DFT results

Zn2PBr (R3m), sheet, 3 layers / PBE+D2 (remark: doubtful: the gap is so narrow that the bands may be crossed or inverted) / theoretical lowest direct bandgap 0.029 eV
(11-20) ordered AlAs0.5Sb0.5 surface (R3m, no. 160), 4.2 Å film / DFT-PBEsol / CBM depth below vacuum 3.56 eV
ordered In0.5Ga0.5Se0.75Te0.125S0.125 (Amm2, no. 38) / MACE-MPA-0 (machine-learned potential) (remark: doubtful: the cell and its end members may not have kept one structure) / excess enthalpy over a mechanical mixture of Fmm2 In2Ga2Se3Te and Fmm2 In2Ga2Se3S 3.402 meV/atom
tetragonal SnBaF4 / PBE+D3 / average electron effective mass 0.66 m₀
ordered In0.375Ga0.375Al0.25Sb (Cm, no. 8) / DFT (LDA) / formation energy -0.10 eV per atom
ordered HgS0.2Te0.8 (R3m, no. 160), Cl atom occupying a Te lattice site (site 3 of 4), 25% Cl / DFT-PBE / average DOS within approximately ±0.4 eV of the Fermi level 0.251 states/eV per atom
ordered Si0.5Sn0.5 (Cm, no. 8), P atom occupying a Si lattice site (site 3 of 5), 1 in 15 / DFT-PBEsol (remark: doubtful) / average DOS within approximately ±0.4 eV of the Fermi level 0.205 states/eV per atom
(110) fct PtCo surface, 3.8 Å film / DFT-PBE (remark: doubtful: it includes the strain energy of another functional's geometry) / surface energy 2.31 J/m²
V2MgO6 (Amm2, no. 38), P atom occupying an O lattice site (1-fold site), 1 in 24 / DFT-PBEsol / total magnetic moment per cell 1 Bohr magnetons / largest on-site spin moment 0.287 Bohr magnetons
ordered Sn0.5Si0.375Ge0.125O2 (Immm, no. 71) / DFT-PBEsol / ρ 6.061 g cm⁻³ / mean nearest-neighbour distance 1.851 Å / lattice constant a 6.318 Å / lattice constant b 6.462 Å / unit cell dimension c 11.91 Å / mean bond length at the Ge site for 6-fold coordination 1.918 Å
TaN, (11-20) film, about 7 Å thick / HSEsol (remark: doubtful: this k-mesh is coarse for a metal) / work function φ 4.65 eV
TaZrTe4 (P-3m1, no. 164), Sb atom occupying a Ta lattice site, 1 in 4 / PET-OMat-S (machine-learned potential) (remark: doubtful: it includes the strain energy of another functional's geometry) / substitution energy 1.08 eV
InScAl2O6 (P21/c), (010) surface, 7.7 Å film / DFT-PBE / surface energy 0.98 J/m²
Ag2Sc (I4/mmm, no. 139) / vdW-DF-cx (remark: doubtful: it includes the strain energy of another functional's geometry) / formation energy -0.34 eV per atom
ordered SnS1.5Se0.5 (Cm, no. 8), two-dimensional crystal, 1 layer / DFT (LDA) / theoretical lowest direct bandgap 1.104 eV
ordered Sr0.5Ca1.5ZnN2 (Amm2, no. 38) / DFT-PBEsol / mean bond length at the Sr site for 5-fold coordination 2.557 Å
(001) ordered Zr0.2Ti0.8N surface (Immm, no. 71), 15.2 Å film / DFT (r2SCAN) / work function φ 2.87 eV
Sc2PBr3 (P4/mmm), Te substituting for P, 1 in 4 / DFT-PBEsol / average DOS within approximately ±0.4 eV of the Fermi level 0.294 states/eV per atom
MoSeTe (P-3m1, no. 164), under +1.2% of biaxial strain in the (0001) plane (on the ordered crystal's own axes) / DFT (LDA) / theoretical gap between the highest occupied and lowest unoccupied levels 0.152 eV
(11-20) Al2GaEuAs surface (P3m1, no. 156), 4.2 Å film / DFT-PBEsol / largest on-site spin moment 6.761 Bohr magnetons
(010) ordered Ga0.4Al0.6P surface (Cm, no. 8), 7.7 Å film / MACE-MPA-0 (machine-learned potential) / surface energy 0.78 J/m²
ordered In0.25Ga0.75Sb (P-43m, no. 215) / DFT-PBEsol / bulk modulus B0 50 GPa
ordered In0.5Ga0.5O (P3m1, no. 156), two-dimensional crystal, 4 layers / PBE+D3(BJ) (remark: doubtful) / work function φ 4.49 eV
GeSb2SeTe3 (R3m, no. 160), two-dimensional crystal, 1 layer / rev-vdW-DF2 (remark: doubtful) / CBM depth below vacuum 5.11 eV